Relaxed structures from a DFT study of the reaction GaCH3* → Ga* + CH3* (decomposition of an adsorbed fragment; the group's CH3 moves to a surface Ge atom that is two bonds from its site) bridging the two atoms of one dimer (Ge and Ge) on otherwise clean Ge(001)-2×1

They can include metastable forms and reference structures, such as a clean host or a free molecule. Learned potentials proposed many of the starting structures, and made any amorphous part.

A slab (CGaGe112H35), relaxed in r2SCAN+rVV10 with the first 64 atoms held:
149
Lattice="16.001 0 0 0 16.001 0 0 0 27.5" pbc="T T F"
H 2 0.829 6
H 6 0.829 6
H 10.001 0.829 6
H 14.001 0.829 6
H 2 3.171 6
H 6 3.171 6
H 10.001 3.171 6
H 14.001 3.171 6
H 2 4.829 6
H 6 4.829 6
H 10.001 4.829 6
H 14.001 4.829 6
H 2 7.171 6
H 6 7.171 6
H 10.001 7.171 6
H 14.001 7.171 6
H 2 8.83 6
H 6 8.83 6
H 10.001 8.83 6
H 14.001 8.83 6
H 2 11.172 6
H 6 11.172 6
H 10.001 11.172 6
H 14.001 11.172 6
H 2 12.83 6
H 6 12.83 6
H 10.001 12.83 6
H 14.001 12.83 6
H 2 15.172 6
H 6 15.172 6
H 10.001 15.172 6
H 14.001 15.172 6
Ge 2 2 7
Ge 6 2 7
Ge 10.001 2 7
Ge 14.001 2 7
Ge 2 6 7
Ge 6 6 7
Ge 10.001 6 7
Ge 14.001 6 7
Ge 2 10.001 7
Ge 6 10.001 7
Ge 10.001 10.001 7
Ge 14.001 10.001 7
Ge 2 14.001 7
Ge 6 14.001 7
Ge 10.001 14.001 7
Ge 14.001 14.001 7
Ge 0 2 8.414
Ge 4 2 8.414
Ge 8.001 2 8.414
Ge 12.001 2 8.414
Ge 0 6 8.414
Ge 4 6 8.414
Ge 8.001 6 8.414
Ge 12.001 6 8.414
Ge 0 10.001 8.414
Ge 4 10.001 8.414
Ge 8.001 10.001 8.414
Ge 12.001 10.001 8.414
Ge 0 14.001 8.414
Ge 4 14.001 8.414
Ge 8.001 14.001 8.414
Ge 12.001 14.001 8.414
Ge 4.065 0 9.824
Ge 7.988 0 9.825
Ge 12.062 0 9.824
Ge 15.987 0 9.825
Ge 4.013 3.999 9.824
Ge 7.942 3.999 9.824
Ge 12.016 3.996 9.818
Ge 15.94 4 9.822
Ge 4.064 8 9.826
Ge 7.987 8.001 9.826
Ge 12.049 8 9.826
Ge 15.985 8.001 9.825
Ge 4.014 12.001 9.824
Ge 7.941 12.002 9.824
Ge 12.016 12.004 9.818
Ge 15.939 12.001 9.822
Ge 2.033 0.001 11.143
Ge 10.031 0.001 11.149
Ge 1.968 4 11.144
Ge 9.978 3.996 11.14
Ge 2.031 8.001 11.144
Ge 1.968 12.001 11.144
Ge 9.978 12.004 11.14
Ge 10.024 8.001 11.16
Ge 6.032 0 11.333
Ge 14.028 0 11.331
Ge 5.971 4.001 11.326
Ge 13.97 3.996 11.322
Ge 6.03 8.001 11.335
Ge 14.021 8.001 11.321
Ge 5.971 12 11.327
Ge 13.968 12.005 11.323
Ge 1.997 2 12.534
Ge 9.995 2.001 12.536
Ge 1.994 6.001 12.533
Ge 9.973 5.988 12.524
Ge 1.994 10.001 12.535
Ge 9.972 10.014 12.527
Ge 1.997 14.002 12.532
Ge 9.995 14 12.532
Ge 5.997 2.003 12.791
Ge 13.997 2.001 12.79
Ge 5.995 5.994 12.793
Ge 14 5.998 12.778
Ge 5.996 10.007 12.794
Ge 13.999 10.002 12.778
Ge 5.997 13.999 12.792
Ge 13.997 14.001 12.792
Ge 3.91 1.873 14.13
Ge 11.91 1.86 14.131
Ge 0.082 2.128 14.128
Ge 8.082 2.126 14.136
Ge 0.079 5.868 14.126
Ge 8.099 5.86 14.092
Ge 3.908 6.132 14.129
Ge 11.896 6.071 14.092
Ge 3.909 9.87 14.129
Ge 11.895 9.932 14.095
Ge 0.078 10.129 14.127
Ge 8.099 10.141 14.097
Ge 0.084 13.87 14.127
Ge 8.084 13.874 14.132
Ge 3.909 14.13 14.129
Ge 11.907 14.142 14.129
Ge 0.982 -0.001 14.914
Ge 8.991 0 14.918
Ge 3.008 4.002 14.914
Ge 10.982 3.969 14.92
Ge 0.974 7.999 14.914
Ge 3.008 12 14.914
Ge 10.98 12.034 14.923
Ge 8.721 7.999 15.126
Ge 11.305 8.001 15.526
Ge 3.372 0.001 15.742
Ge 11.38 0 15.747
Ge 0.616 3.998 15.74
Ge 8.597 4.015 15.729
Ge 3.365 8.001 15.742
Ge 0.617 12 15.74
Ge 8.595 11.99 15.732
Ga 9.474 7.955 17.377
C 9.829 7.906 19.29
H 10.687 7.263 19.485
H 10.066 8.92 19.618
H 8.957 7.546 19.836

A slab (CGaGe112H35), relaxed in r2SCAN+rVV10 with the first 64 atoms held:
149
Lattice="16.001 0 0 0 16.001 0 0 0 27.5" pbc="T T F"
H 2 0.829 6
H 6 0.829 6
H 10.001 0.829 6
H 14.001 0.829 6
H 2 3.171 6
H 6 3.171 6
H 10.001 3.171 6
H 14.001 3.171 6
H 2 4.829 6
H 6 4.829 6
H 10.001 4.829 6
H 14.001 4.829 6
H 2 7.171 6
H 6 7.171 6
H 10.001 7.171 6
H 14.001 7.171 6
H 2 8.83 6
H 6 8.83 6
H 10.001 8.83 6
H 14.001 8.83 6
H 2 11.172 6
H 6 11.172 6
H 10.001 11.172 6
H 14.001 11.172 6
H 2 12.83 6
H 6 12.83 6
H 10.001 12.83 6
H 14.001 12.83 6
H 2 15.172 6
H 6 15.172 6
H 10.001 15.172 6
H 14.001 15.172 6
Ge 2 2 7
Ge 6 2 7
Ge 10.001 2 7
Ge 14.001 2 7
Ge 2 6 7
Ge 6 6 7
Ge 10.001 6 7
Ge 14.001 6 7
Ge 2 10.001 7
Ge 6 10.001 7
Ge 10.001 10.001 7
Ge 14.001 10.001 7
Ge 2 14.001 7
Ge 6 14.001 7
Ge 10.001 14.001 7
Ge 14.001 14.001 7
Ge 0 2 8.414
Ge 4 2 8.414
Ge 8.001 2 8.414
Ge 12.001 2 8.414
Ge 0 6 8.414
Ge 4 6 8.414
Ge 8.001 6 8.414
Ge 12.001 6 8.414
Ge 0 10.001 8.414
Ge 4 10.001 8.414
Ge 8.001 10.001 8.414
Ge 12.001 10.001 8.414
Ge 0 14.001 8.414
Ge 4 14.001 8.414
Ge 8.001 14.001 8.414
Ge 12.001 14.001 8.414
Ge 4.014 0 9.825
Ge 7.939 0 9.824
Ge 12.013 -0.001 9.825
Ge 15.936 0 9.824
Ge 4.062 4 9.822
Ge 7.985 3.997 9.818
Ge 12.06 3.999 9.824
Ge 15.987 4 9.824
Ge 4.015 8 9.825
Ge 7.952 8 9.826
Ge 12.014 8 9.826
Ge 15.936 8 9.826
Ge 4.061 12.002 9.821
Ge 7.986 12.005 9.819
Ge 12.059 12.002 9.824
Ge 15.988 12.002 9.823
Ge 1.967 0 11.143
Ge 9.969 -0.001 11.15
Ge 2.032 4.001 11.144
Ge 10.023 3.997 11.141
Ge 1.969 8 11.144
Ge 2.032 12.001 11.144
Ge 10.023 12.004 11.141
Ge 9.977 7.998 11.16
Ge 5.973 0.001 11.331
Ge 13.969 0 11.332
Ge 6.033 3.996 11.324
Ge 14.029 4.001 11.328
Ge 5.98 8 11.321
Ge 13.97 8 11.335
Ge 6.031 12.006 11.321
Ge 14.03 12 11.326
Ge 2.002 2 12.532
Ge 10.004 2 12.532
Ge 2.005 6.001 12.535
Ge 10.029 5.986 12.528
Ge 2.005 10.001 12.533
Ge 10.027 10.011 12.524
Ge 2.002 14.001 12.534
Ge 10.005 13.999 12.537
Ge 6.004 2.001 12.792
Ge 14.003 2.001 12.792
Ge 6.002 5.999 12.779
Ge 14.003 5.995 12.795
Ge 5.999 10.004 12.775
Ge 14.005 10.007 12.792
Ge 6.004 14.001 12.79
Ge 14.003 13.998 12.791
Ge 0.09 1.871 14.128
Ge 8.093 1.86 14.13
Ge 3.916 2.13 14.126
Ge 11.915 2.125 14.131
Ge 3.922 5.871 14.128
Ge 11.901 5.858 14.1
Ge 0.09 6.13 14.129
Ge 8.106 6.066 14.096
Ge 0.091 9.87 14.128
Ge 8.101 9.932 14.089
Ge 3.92 10.133 14.125
Ge 11.902 10.136 14.091
Ge 3.917 13.873 14.127
Ge 11.918 13.874 14.137
Ge 0.089 14.128 14.129
Ge 8.09 14.141 14.132
Ge 3.017 0.001 14.914
Ge 11.01 -0.001 14.919
Ge 0.992 4.001 14.913
Ge 9.022 3.967 14.927
Ge 3.025 8.002 14.913
Ge 0.992 11.998 14.913
Ge 9.017 12.032 14.919
Ge 11.283 8 15.131
Ge 8.7 8.002 15.517
Ge 0.627 -0.001 15.741
Ge 8.619 0.001 15.748
Ge 3.382 4 15.74
Ge 11.408 4.008 15.733
Ge 0.634 8 15.74
Ge 3.383 12.002 15.74
Ge 11.402 11.983 15.726
Ga 10.502 8.121 17.373
C 10.148 8.354 19.273
H 9.479 9.206 19.4
H 9.649 7.46 19.648
H 11.071 8.52 19.826

A slab (CGaGe112H35), relaxed in r2SCAN+rVV10 with the first 64 atoms held:
149
Lattice="16.001 0 0 0 16.001 0 0 0 27.5" pbc="T T F"
H 2 0.829 6
H 6 0.829 6
H 10.001 0.829 6
H 14.001 0.829 6
H 2 3.171 6
H 6 3.171 6
H 10.001 3.171 6
H 14.001 3.171 6
H 2 4.829 6
H 6 4.829 6
H 10.001 4.829 6
H 14.001 4.829 6
H 2 7.171 6
H 6 7.171 6
H 10.001 7.171 6
H 14.001 7.171 6
H 2 8.83 6
H 6 8.83 6
H 10.001 8.83 6
H 14.001 8.83 6
H 2 11.172 6
H 6 11.172 6
H 10.001 11.172 6
H 14.001 11.172 6
H 2 12.83 6
H 6 12.83 6
H 10.001 12.83 6
H 14.001 12.83 6
H 2 15.172 6
H 6 15.172 6
H 10.001 15.172 6
H 14.001 15.172 6
Ge 2 2 7
Ge 6 2 7
Ge 10.001 2 7
Ge 14.001 2 7
Ge 2 6 7
Ge 6 6 7
Ge 10.001 6 7
Ge 14.001 6 7
Ge 2 10.001 7
Ge 6 10.001 7
Ge 10.001 10.001 7
Ge 14.001 10.001 7
Ge 2 14.001 7
Ge 6 14.001 7
Ge 10.001 14.001 7
Ge 14.001 14.001 7
Ge 0 2 8.414
Ge 4 2 8.414
Ge 8.001 2 8.414
Ge 12.001 2 8.414
Ge 0 6 8.414
Ge 4 6 8.414
Ge 8.001 6 8.414
Ge 12.001 6 8.414
Ge 0 10.001 8.414
Ge 4 10.001 8.414
Ge 8.001 10.001 8.414
Ge 12.001 10.001 8.414
Ge 0 14.001 8.414
Ge 4 14.001 8.414
Ge 8.001 14.001 8.414
Ge 12.001 14.001 8.414
Ge 4.023 0 9.827
Ge 7.952 0.004 9.832
Ge 12.018 -0.001 9.822
Ge 15.943 0.001 9.825
Ge 4.061 3.999 9.823
Ge 7.967 3.993 9.813
Ge 12.042 4.001 9.823
Ge 15.991 3.997 9.819
Ge 4.014 8.001 9.825
Ge 7.933 8.007 9.818
Ge 12.011 8.003 9.819
Ge 15.944 8.005 9.816
Ge 4.068 12 9.825
Ge 7.995 11.999 9.831
Ge 12.057 11.999 9.831
Ge 15.984 11.999 9.832
Ge 1.975 -0.001 11.143
Ge 2.03 4.001 11.145
Ge 10.001 3.991 11.133
Ge 1.968 8.003 11.143
Ge 9.967 8.023 11.13
Ge 2.035 12.001 11.145
Ge 9.991 0.009 11.158
Ge 10.034 11.992 11.172
Ge 5.981 0.002 11.336
Ge 6.022 3.994 11.333
Ge 14.024 3.994 11.304
Ge 5.969 8 11.329
Ge 13.978 8.02 11.31
Ge 6.036 11.996 11.333
Ge 14.022 11.995 11.342
Ge 13.971 15.994 11.331
Ge 2.009 1.999 12.532
Ge 9.982 2.012 12.54
Ge 1.989 6.002 12.534
Ge 9.848 6.012 12.457
Ge 2.007 10.001 12.535
Ge 2.003 14.002 12.536
Ge 9.997 14.007 12.545
Ge 10.026 9.988 12.566
Ge 14.032 6.003 12.731
Ge 6.025 1.996 12.804
Ge 14.025 2.006 12.784
Ge 5.996 6 12.785
Ge 6.021 9.995 12.796
Ge 13.995 9.993 12.814
Ge 6.008 13.998 12.792
Ge 13.999 14 12.801
Ge 11.842 5.981 13.849
Ge 0.1 1.864 14.132
Ge 8.128 1.918 14.127
Ge 11.928 2.029 14.12
Ge 3.925 2.129 14.125
Ge 3.909 5.874 14.119
Ge 0.077 6.131 14.136
Ge 8.067 6.112 14.127
Ge 8.104 9.832 14.146
Ge 0.092 9.869 14.128
Ge 3.925 10.129 14.127
Ge 3.92 13.871 14.129
Ge 11.911 13.851 14.141
Ge 0.091 14.126 14.131
Ge 8.089 14.117 14.143
Ge 11.906 10.1 14.166
Ge 3.022 0 14.916
Ge 0.986 3.999 14.913
Ge 3.017 8.002 14.917
Ge 0.993 11.997 14.917
Ge 8.993 11.974 14.915
Ge 10.954 15.945 14.965
Ge 11.107 7.964 15.155
Ge 8.633 4.028 15.291
Ge 11.174 4.074 15.298
Ge 8.571 0.015 15.738
Ge 3.375 4.004 15.732
Ge 0.621 8.004 15.746
Ge 3.383 11.999 15.74
Ge 0.629 15.994 15.747
Ge 8.569 7.95 15.775
Ge 11.373 11.985 15.752
Ga 11.746 6.081 16.731
H 6.922 4.005 17.162
C 8.013 4.023 17.16
H 8.386 3.14 17.677
H 8.353 4.922 17.673

A slab (CGaGe112H35), relaxed in r2SCAN+rVV10 with the first 64 atoms held:
149
Lattice="16.001 0 0 0 16.001 0 0 0 27.5" pbc="T T F"
H 2 0.829 6
H 6 0.829 6
H 10.001 0.829 6
H 14.001 0.829 6
H 2 3.171 6
H 6 3.171 6
H 10.001 3.171 6
H 14.001 3.171 6
H 2 4.829 6
H 6 4.829 6
H 10.001 4.829 6
H 14.001 4.829 6
H 2 7.171 6
H 6 7.171 6
H 10.001 7.171 6
H 14.001 7.171 6
H 2 8.83 6
H 6 8.83 6
H 10.001 8.83 6
H 14.001 8.83 6
H 2 11.172 6
H 6 11.172 6
H 10.001 11.172 6
H 14.001 11.172 6
H 2 12.83 6
H 6 12.83 6
H 10.001 12.83 6
H 14.001 12.83 6
H 2 15.172 6
H 6 15.172 6
H 10.001 15.172 6
H 14.001 15.172 6
Ge 2 2 7
Ge 6 2 7
Ge 10.001 2 7
Ge 14.001 2 7
Ge 2 6 7
Ge 6 6 7
Ge 10.001 6 7
Ge 14.001 6 7
Ge 2 10.001 7
Ge 6 10.001 7
Ge 10.001 10.001 7
Ge 14.001 10.001 7
Ge 2 14.001 7
Ge 6 14.001 7
Ge 10.001 14.001 7
Ge 14.001 14.001 7
Ge 0 2 8.414
Ge 4 2 8.414
Ge 8.001 2 8.414
Ge 12.001 2 8.414
Ge 0 6 8.414
Ge 4 6 8.414
Ge 8.001 6 8.414
Ge 12.001 6 8.414
Ge 0 10.001 8.414
Ge 4 10.001 8.414
Ge 8.001 10.001 8.414
Ge 12.001 10.001 8.414
Ge 0 14.001 8.414
Ge 4 14.001 8.414
Ge 8.001 14.001 8.414
Ge 12.001 14.001 8.414
Ge 4.023 0 9.827
Ge 7.952 0.004 9.832
Ge 12.018 -0.001 9.822
Ge 15.943 0.001 9.825
Ge 4.061 3.999 9.823
Ge 7.967 3.993 9.813
Ge 12.043 4.001 9.822
Ge 15.991 3.997 9.819
Ge 4.015 8.001 9.825
Ge 7.933 8.007 9.818
Ge 12.011 8.003 9.819
Ge 15.944 8.005 9.816
Ge 4.068 12 9.825
Ge 7.995 11.999 9.831
Ge 12.056 11.999 9.831
Ge 15.984 12 9.832
Ge 1.975 -0.001 11.143
Ge 2.031 4.001 11.145
Ge 10.002 3.991 11.132
Ge 1.968 8.003 11.143
Ge 9.966 8.022 11.131
Ge 2.035 12.001 11.145
Ge 9.991 0.008 11.158
Ge 10.033 11.992 11.172
Ge 5.981 0.002 11.336
Ge 6.022 3.994 11.333
Ge 14.025 3.994 11.304
Ge 5.969 8 11.329
Ge 13.978 8.02 11.309
Ge 6.036 11.996 11.333
Ge 14.022 11.996 11.342
Ge 13.971 15.995 11.331
Ge 2.01 1.999 12.532
Ge 9.984 2.013 12.539
Ge 1.989 6.002 12.534
Ge 9.85 6.01 12.457
Ge 2.007 10.001 12.535
Ge 2.003 14.002 12.536
Ge 9.996 14.007 12.546
Ge 10.025 9.988 12.566
Ge 14.033 6.003 12.731
Ge 6.026 1.996 12.804
Ge 14.026 2.006 12.784
Ge 5.998 6 12.786
Ge 6.02 9.995 12.796
Ge 13.994 9.993 12.814
Ge 6.007 13.998 12.792
Ge 13.999 14 12.802
Ge 11.843 5.981 13.85
Ge 0.101 1.864 14.132
Ge 8.131 1.92 14.126
Ge 11.929 2.029 14.12
Ge 3.925 2.129 14.126
Ge 3.909 5.874 14.12
Ge 0.078 6.13 14.136
Ge 8.07 6.108 14.127
Ge 8.103 9.831 14.147
Ge 0.092 9.869 14.128
Ge 3.925 10.128 14.127
Ge 3.92 13.871 14.128
Ge 11.91 13.851 14.142
Ge 0.091 14.127 14.131
Ge 8.088 14.117 14.144
Ge 11.906 10.1 14.166
Ge 3.022 0 14.916
Ge 0.988 3.999 14.914
Ge 3.016 8.002 14.917
Ge 0.993 11.997 14.916
Ge 8.992 11.973 14.915
Ge 10.953 15.946 14.965
Ge 11.108 7.964 15.153
Ge 8.629 4.026 15.302
Ge 11.172 4.074 15.297
Ge 8.571 0.016 15.737
Ge 3.377 4.004 15.734
Ge 0.62 8.003 15.746
Ge 3.383 11.999 15.74
Ge 0.63 15.994 15.747
Ge 8.569 7.947 15.774
Ge 11.372 11.986 15.752
Ga 11.739 6.082 16.731
C 8.001 4.02 17.178
H 7.368 4.89 17.348
H 7.427 3.112 17.361
H 8.843 4.05 17.868

A slab (CGaGe112H35), relaxed in r2SCAN+rVV10 with the first 64 atoms held:
149
Lattice="16.001 0 0 0 16.001 0 0 0 27.5" pbc="T T F"
H 2 0.829 6
H 6 0.829 6
H 10.001 0.829 6
H 14.001 0.829 6
H 2 3.171 6
H 6 3.171 6
H 10.001 3.171 6
H 14.001 3.171 6
H 2 4.829 6
H 6 4.829 6
H 10.001 4.829 6
H 14.001 4.829 6
H 2 7.171 6
H 6 7.171 6
H 10.001 7.171 6
H 14.001 7.171 6
H 2 8.83 6
H 6 8.83 6
H 10.001 8.83 6
H 14.001 8.83 6
H 2 11.172 6
H 6 11.172 6
H 10.001 11.172 6
H 14.001 11.172 6
H 2 12.83 6
H 6 12.83 6
H 10.001 12.83 6
H 14.001 12.83 6
H 2 15.172 6
H 6 15.172 6
H 10.001 15.172 6
H 14.001 15.172 6
Ge 2 2 7
Ge 6 2 7
Ge 10.001 2 7
Ge 14.001 2 7
Ge 2 6 7
Ge 6 6 7
Ge 10.001 6 7
Ge 14.001 6 7
Ge 2 10.001 7
Ge 6 10.001 7
Ge 10.001 10.001 7
Ge 14.001 10.001 7
Ge 2 14.001 7
Ge 6 14.001 7
Ge 10.001 14.001 7
Ge 14.001 14.001 7
Ge 0 2 8.414
Ge 4 2 8.414
Ge 8.001 2 8.414
Ge 12.001 2 8.414
Ge 0 6 8.414
Ge 4 6 8.414
Ge 8.001 6 8.414
Ge 12.001 6 8.414
Ge 0 10.001 8.414
Ge 4 10.001 8.414
Ge 8.001 10.001 8.414
Ge 12.001 10.001 8.414
Ge 0 14.001 8.414
Ge 4 14.001 8.414
Ge 8.001 14.001 8.414
Ge 12.001 14.001 8.414
Ge 4.023 0 9.827
Ge 7.952 0.004 9.831
Ge 12.019 -0.001 9.822
Ge 15.943 0.001 9.825
Ge 4.061 3.999 9.823
Ge 7.968 3.993 9.813
Ge 12.042 4.002 9.823
Ge 15.991 3.997 9.819
Ge 4.014 8.001 9.825
Ge 7.933 8.007 9.818
Ge 12.011 8.003 9.819
Ge 15.945 8.005 9.816
Ge 4.068 12 9.825
Ge 7.994 11.999 9.831
Ge 12.057 11.999 9.831
Ge 15.985 11.999 9.832
Ge 2.031 4 11.146
Ge 10.002 3.99 11.134
Ge 1.968 8.002 11.143
Ge 9.966 8.023 11.131
Ge 2.036 12 11.145
Ge 1.975 15.999 11.144
Ge 9.991 0.009 11.157
Ge 10.033 11.992 11.171
Ge 5.981 0.002 11.335
Ge 6.022 3.994 11.333
Ge 14.024 3.994 11.305
Ge 5.969 8 11.329
Ge 13.978 8.02 11.31
Ge 6.036 11.996 11.333
Ge 14.022 11.995 11.342
Ge 13.971 15.995 11.33
Ge 2.01 1.998 12.532
Ge 9.983 2.01 12.541
Ge 1.989 6.001 12.535
Ge 9.847 6.012 12.458
Ge 2.007 9.999 12.536
Ge 2.003 14.001 12.536
Ge 9.997 14.008 12.543
Ge 10.027 9.989 12.566
Ge 14.033 6.004 12.731
Ge 6.025 1.995 12.804
Ge 14.026 2.006 12.784
Ge 5.996 6 12.785
Ge 6.019 9.995 12.795
Ge 13.995 9.993 12.814
Ge 6.008 13.999 12.792
Ge 14 14 12.801
Ge 11.843 5.986 13.85
Ge 0.101 1.865 14.132
Ge 8.127 1.916 14.127
Ge 11.931 2.031 14.122
Ge 3.925 2.129 14.126
Ge 3.909 5.875 14.119
Ge 0.078 6.131 14.137
Ge 8.066 6.111 14.128
Ge 8.102 9.832 14.145
Ge 0.093 9.869 14.129
Ge 3.925 10.128 14.128
Ge 3.92 13.871 14.129
Ge 11.91 13.853 14.139
Ge 0.091 14.127 14.132
Ge 8.09 14.116 14.141
Ge 11.907 10.1 14.167
Ge 3.023 0.001 14.916
Ge 0.987 4 14.915
Ge 3.017 8.003 14.917
Ge 0.993 11.998 14.917
Ge 8.993 11.972 14.912
Ge 10.955 15.947 14.964
Ge 11.108 7.966 15.158
Ge 8.631 4.026 15.291
Ge 11.173 4.077 15.293
Ge 8.572 0.013 15.737
Ge 3.376 4.004 15.733
Ge 0.622 8.004 15.747
Ge 3.383 12 15.74
Ge 0.63 15.995 15.748
Ge 8.567 7.95 15.773
Ge 11.372 11.987 15.75
Ga 11.744 6.081 16.74
H 6.927 3.954 17.168
C 8.016 4.021 17.162
H 8.43 3.163 17.692
H 8.318 4.942 17.66
